Q: What does HISS give for interstitial carbon close to the interface of nitridated SiO2 on the polar faces of 4H-SiC (0.4 Å into the 4H-SiC from interface 1, the Si face, (0001), of 4H-SiC against nitrided SiO2, bonded to 4 Si at charge +2, bonded to 4 Si at charge -2) (remark: one site in one model; the defect moves or rebonds away from this site; the same calculation in HSE06 missed its lab check)?
A: The effective correlation energy U (charge 0) is 1.03 eV and the effective correlation energy U (charge -1) is 0.66 eV.